PBEsol on HSE06 geometries gives a Vac_Ga-H_i pair in GaP (gallium phosphide) (spin-1/2 center with charge -1, near-Cs symmetry) a net spin magnetization summed over all Ga sites of 0.11 electrons, a net spin magnetization summed over all H sites of 0.02 electrons and a net spin magnetization summed over all P sites of 0.87 electrons.
PBEsol on HSE06 geometries gives Sc on Ga's site next to a vacancy of N in wurtzite GaN [P63mc] (charge -1, spin 1, about Cs symmetry) (remark: the ground state is unsure) a net spin magnetization summed over all Ga sites of 0.92 electrons, a net spin magnetization summed over all N sites of 0.63 electrons and a net spin magnetization summed over all Sc sites of 0.45 electrons.